Simulation summary

We ran DFT (r2SCAN) on the point defect Va_Mg[0] (next to 4 Te) in Mg3SeTe2 in I-4m2 (supercell of 30 atoms) and found that its mean outward shift of the defect site's first shell of neighbours is -0.248 Å and its largest shift of a host atom is 0.304 Å.
We ran DFT (PBEsol) on CrN in I4/mmm and found that its lattice constant a is 2.883 Å and its lattice constant c is 4.062 Å.
When CdZn2SSe2 in Cm is calculated with HSE06@PBE, the calculated smallest direct gap is 1.854 eV.
When a neutral Al-on-Ir antisite in B2 IrAl in Pm-3m (64-atom cell) is calculated with DFT (r2SCAN), the mean outward shift of the defect site's first shell of neighbours is 0.045 Å and the largest shift of a host atom is 0.052 Å.
We ran DFT (PBEsol) on a neutral H interstitial in Si3C in P3m1 (36-atom cell) and found that its density of states within about 0.4 eV of the Fermi level is 0.198 states/eV per atom.
When the (010) surface plane of CaCd2C3N6 in C2/m (slab thickness = 5.3 Å) is calculated with DFT (LDA), the ionization energy is 5.50 eV.
When Cu4MnCdSn2S8 in Amm2 is calculated with r²SCAN+rVV10, the formation energy is -0.62 eV per atom.
When IrGe in Pnma is calculated with rev-vdW-DF2, the density of states within about 0.2 eV of the Fermi level is 0.582 states/eV per atom.
We ran AM05 on the point defect Ca_Cu[0] in CaCuO2 in P4/mmm (supercell of 32 atoms) and found that its density of states within about 0.4 eV of the Fermi level is 0.163 states/eV per atom.
We ran DFT (PBE) on Cs3La3Si2I4 in Cc and found that its formation energy is -0.94 eV per atom.
We ran DFT (LDA) on K3LiNb4O12 in R3m and found that its electron effective mass is 0.74 electron masses.
We ran DFT (PBEsol) on the (11-20) surface plane of In2GaAl2As5 in R3m (slab thickness = 6.2 Å) and found that its calculated band gap is 0.32 eV.